First-principles data

We ran rev-vdW-DF2//r²SCAN+rVV10 on the reaction [C11H19O2]* + RuO4 → [C11H19O2]O2RuO2* at a full inhibitor layer of 2,2,6,6-tetramethyl-3,5-heptanedione (enol) (bound by Hthd + OH* → C11H19O2* + H2O; 1.4 per nm²), less one molecule per cell, on non-crystalline SiO$_{2}$ with 4.1 surface OH groups per square nanometer (1.45 nm² cell) (remark: not checked against measurements; an unconfirmed saddle; one patch of a glass that a learned potential made; the slab has a lower form) and found that its transition-state energy relative to the separated reactants is -0.08 eV and its ΔE‡ (from the adsorbed state) is 0.31 eV.
We ran DFT-HSE06 on P migration by the vacancy mechanism in wurtzite GaN in P63mc (path: the lowest for long-range travel, on N's site, paired with a vacancy of N, charge +1) (remark: not checked against measurements) and found that its migration energy barrier is 4.53 eV.
We ran PBEsol at r²SCAN's lattice on interstitial H in rhombohedral LaAlO3 in R-3c (charge +1, C1 symmetry, local vibrational mode: the 3rd highest of 3, a bend or wag of H across its bond to O) and found that its mode frequency (harmonic) is 1030 cm-1.
We ran ωB97M-V//ωB97X-D3(BJ) on the gas-phase dissociation AlClI⁻ → AlCl⁻ + I (remark: not checked against measurements) and found that its reaction energy for dissociation at 0 K is 3.94 eV.
We ran rev-vdW-DF2 on the band of the rock of CH3 bonded to O (6 modes per cell) at the reacting site after the step O-H* + Hf(OMe)4 → O-Hf(OMe)3* + MeOH on hydroxylated monoclinic HfO2(-111), with 2.3 terminal OH and 2.3 bridging OH per nm² (1.3 nm² cell) (remark: such values missed their lab check in r2SCAN+rVV10; the product may have lower forms) and found that its intensity-weighted ⟨ν̃_harm⟩ is 1159 cm-1.
We ran DFT-r2SCAN on a Ga atom (bonded to 4 O; 1.72 Å from the defect) at an O vacancy (charge +2; the missing O was bonded to 1 In and 2 Ga; nearest metals Ga at 1.7 Å, Ga at 2.1 Å, In at 2.8 Å, Zn at 3.0 Å and Ga at 3.4 Å) in amorphous mixed oxide of indium, gallium and zinc in the atomic proportions 1:4:1 (remark: such values missed their lab check; a learned potential made the glass) and found that its ⁷¹Ga quadrupolar coupling constant C_Q is -15.5 MHz and its electric field gradient asymmetry parameter is 0.63.
We ran DFT (LDA) on wurtzite Al$_{0.75}$Sc$_{0.25}$N doped with Si (6.25% of cation sites), charge-compensated by cation vacancies (2.08% of cation sites) ((0001) film at +2% biaxial strain, one quasi-random Al32Sc12Si3N48 cell, single domain) (remark: the same calculation in r2SCAN+rVV10 missed its lab check) and found that its effective thin-film piezoelectric coefficient d$_{33}$,f (substrate-clamped, along the surface normal) is 20.02 pm/V.
When a Ga atom (neighbours O at 1.83, 1.84, 1.86 and 1.86 Å; nearest metal Ga at 2.93 Å; 4.06 Å from the defect) at an O vacancy (charge +1; the missing O was bonded to 3 Ga; nearest metals Ga at 1.9 Å, Ga at 2.4 Å, Ga at 3.0 Å, Ga at 3.2 Å and Ga at 3.7 Å) in glassy Ga$_{2}$O$_{3}$ is calculated with HSE06 on r²SCAN geometries (remark: not checked against measurements; a learned potential made the glass; this method's Ga and In couplings were 30 to 70% too small in two measured radicals; the isotropic part lacks core polarization; this form is never the stable one in HSE06), the isotropic ⁶⁹Ga hyperfine interaction A$_{iso}$ is 44.8 MHz, the principal hyperfine parameter A$_{ii}$(⁶⁹Ga), smallest by absolute value is 42.0 MHz, the intermediate-magnitude principal component of the gallium-69 hyperfine interaction is 42.9 MHz and the largest-magnitude principal value of the ⁶⁹Ga hyperfine tensor is 49.5 MHz.
We ran DFT-r2SCAN on nitrogen trapped by the aluminum vacancy in rhodium aluminide in Pm$\bar{3}$m (N next to 4 Al and 1 Rh, one Rh atom moved from its own site to a site of Al, including the vacancy's formation, N taken from NH3 with release of H2, removed Al referred to the pure element) (remark: not checked against measurements) and found that its E$_{sol}$ (no ZPE) is 5.86 eV and its E$_{sol}$ (with ZPE) is 5.44 eV.
We ran DFT-r2SCAN on nitrogen displaced off-center from the aluminum lattice site in Al$_{3}$Ni$_{5}$ in Cmmm (the 2b Al site, with the a axis shorter than b) and found that its ΔV$_{rel}$, 192-site supercell is 0.1 Å^3, its separation between the defect atom and its nearest Ni neighbour is 1.83 Å and its off-center displacement of the N defect atom is 1.49 Å.
We ran B2GP-PLYP-D3(BJ)//ωB97X-D3(BJ) on gaseous RhH(CO) (name: carbonylhydridorhodium) (remark: not checked against measurements; an electronic state is unsure) and found that its vertical electron affinity (VEA) is 0.55 eV.
We ran r²SCAN+rVV10 on the reaction NiCp2 → Ni(C5H5)* + C5H5* (NiCp2 = bis(cyclopentadienyl)nickel) on bare (0001) face of ruthenium (1.01 nm² cell) (remark: not checked against measurements) and found that its adsorbed-product state energy with respect to the isolated reactants (with annealing of the surface) is -4.19 eV.
When Mg(0001) is calculated with r²SCAN+rVV10, the workfunction is 4.0 eV.
When the elementary step CHCHN* → CCHN* + H* at the Al/Ni-terminated (110) surface of NiAl is calculated with rev-vdW-DF2, the transition-state C–H bond length for the bond being broken is 1.71 Å, the ν‡ (magnitude of the imaginary frequency, fixed slab) is 717 cm-1, the q$_{Bader}$(ads) at the TS is -2.23 e and the ZPE difference between transition state and initial state is -0.14 eV.
We ran DFT-HSE06 on a zirconium substitutional on silicon (ZrSi) in β-trisilicon tetranitride (charge -1, spin 1/2, about Cs symmetry, nucleus: Zr with 5 N at 2.02 to 2.70 Å, part of the defect and with the most spin) (remark: not checked against measurements) and found that its C$_{Q}$(⁹¹Zr) is -42.2 MHz and its asymmetry parameter η is 0.63.
We ran DD-PBE0 on HSE06 geometries on F on O's site next to Mg on In's site in bixbyite In2O3 in Ia-3 (charge +1, spin 1/2, on the In site with 6 O at a mean 2.18 Å, about C1 symmetry, nucleus: In with 6 O at 2.12 to 2.29 Å, 2.29 Å from the atom with the most spin) (remark: the isotropic part lacks core polarization) and found that its Fermi contact hyperfine parameter a of ¹¹⁵In is -52.0 MHz and its ¹¹⁵In dipolar hyperfine coupling T (A∥ = A$_{iso}$ + 2T) is -2.28 MHz.
We ran DFT-r2SCAN on (111) cleavage through a layer of substitutional Ti on Cu sites in copper in Fm$\bar{3}$m (4.52 Ti per nm² or 1 per 4 primitive cells of the plane, neutral cell, cut between atomic planes 2.06 Å apart) and found that its decohesion energy without relaxation at a separation of 2.2 Å beyond the equilibrium interplanar spacing is 2.854 J/m2 and its ideal work of separation (rigid, fully separated) is 3.116 J/m2.
When Al(CH$_{3}$CH(CH$_{2}$)CH$_{3}$)3F* → Al(CH$_{3}$CH(CH$_{2}$)CH$_{3}$)3* + F* on the Al/Ir-terminated IrAl(110) surface is calculated with r²SCAN+rVV10//rev-vdW-DF2 (remark: the same calculation in rev-vdW-DF2 missed its lab check; a bond is so stretched that an adsorbate may be little more than its pieces; the barrier may be far too high, as the path may not begin at the reactant's lowest pose), the reaction barrier measured from the adsorbed reactant is 1.21 eV.
When Mo(110) with adsorbed CCC is calculated with rev-vdW-DF2 (remark: this method missed its lab check), the E$_{f}$ (vs. CH$_{4}$(g), H$_{2}$(g)) is 3.25 eV.
When a slab model of the orthorhombic Pca21 ZrO$_{2}$ (111) surface (free-standing, 5 cation layers) (polar axis c, with 3 NH3 taken up on each face per 46 Å² cell) is calculated with one-shot HSE06 on r²SCAN+rVV10 orbitals and geometries (remark: not checked against measurements; sensitive to the arrangement of H; the k-mesh can miss a band edge), the ionisation energy of the positively polarised face is 3.88 eV and the ionization energy of the negative polar surface is 5.19 eV.
When cyclo[C(CH$_{3}$)(SiI$_{3}$)CHCHCHCH]* decomposition to adsorbed methylcyclopentadienyl and SiI$_{3}$* over Si-terminated PtSi(011) (indexed with b < a < c) is calculated with r²SCAN+rVV10//rev-vdW-DF2 (remark: the same calculation in rev-vdW-DF2 missed its lab check), the reaction barrier measured from the adsorbed reactant is 1.30 eV and the TS energy vs. gas-phase reactant is -0.97 eV.
We ran r²SCAN+rVV10+SOC on O on an outer site of N in free-standing monolayer MoSi2N4 (remark: a shallow level, mostly set by the cell's size; depends on the cell's size; such values missed their lab check) and found that its (0/1+) defect level above the top of the valence band is 1.56 eV, its (0/1+) defect level below the bottom of the conduction band is 0.35 eV and its ε(+1/0) − E$_{vac}$ is -3.92 eV.
When vacancy-assisted tungsten migration in divanadium nitride in P$\bar{3}$1m (on V's site, paired with a vacancy of V) is calculated with RPBE on r²SCAN geometries (remark: the same calculation in r2SCAN missed its lab check; a lower path may be missing), the diffusion activation energy at constant vacancy concentration is 3.07 eV.
We ran transition-state theory on r²SCAN+rVV10 on (1-ethyl-1,4-cyclohexadiene)(ethylbenzene)ruthenium adsorbed on a full inhibitor layer of acetic acid (bound by AcOH → C2H3O2* + ½ H2; 5.6 per nm²), less one molecule per cell, on clean TiN(100) (1.78 nm² cell) (remark: not checked against measurements; with estimated vibrations) and found that its Arrhenius activation energy of molecular desorption at 250 °C is 1.04 eV, its log10 of the desorption prefactor of the molecularly adsorbed species in s⁻¹ at 250 °C is 19.1, its log10 of the molecular desorption rate constant in s⁻¹ at 150 °C is 6.7, its log10 of the molecular desorption rate constant in s⁻¹ at 250 °C is 9.1 and its log10 of the molecular desorption rate constant in s⁻¹ at 350 °C is 10.7.